Calculated properties

CoPtO₂ delafossite was studied in r²SCAN+U, where its thermal pressure coefficient along the a axis at 300 K equals 4.0 MPa/K, its thermal pressure coefficient along the b axis at 300 K equals 4.0 MPa/K and its thermal pressure coefficient along the c axis at 300 K equals 4.0 MPa/K.

Cs₂Li₃I₅ (C2/m, No. 12) was studied in r²SCAN+rVV10 and r²SCAN, where its band center of the strongest IR absorption equals 281 1/cm, its IIR of the strongest band equals 321 km/mol, its total infrared intensity equals 1765 km/mol and its maximum polar LO phonon wavenumber equals 334 1/cm.